According to r²SCAN+rVV10, Al2Cl6 on hydroxylated α-cristobalite SiO2(101) with 4.9 Q3 silanols per nm² (adsorbed as the whole molecule, 0.61 per square nanometre) (remark: partly dissociated, with a bond stretched by over 18%; at best metastable, as a reacted form is lower in r2SCAN+rVV10) has a shortest bond from adsorbate Al to surface O of 1.86 Å, a shortest hydrogen bond (O-H···Cl, from the surface's H to the acceptor) of 2.20 Å and a largest change in Al-Cl bond length on adsorption of 1.584 Å.